DFT results

TiN(100) surface without adsorbates, one impact of a neutral 50 eV Ar atom, at normal incidence, lateral offsets 0.63 Å from N at the top and 1.49 Å from Ti 0.2 Å down from the top, surface at 0 K / r²SCAN molecular dynamics (remark: one trajectory, not a mean) / maximum depth d_max of Ar below the topmost host atom (negative above it) 1.00 Å / distance of closest approach between the projectile and any N atom 1.42 Å / distance of closest approach between the projectile and any Ti atom 1.64 Å / highest single-atom titanium recoil energy in the target 8.34 eV / highest single-atom nitrogen recoil energy in the target 8.45 eV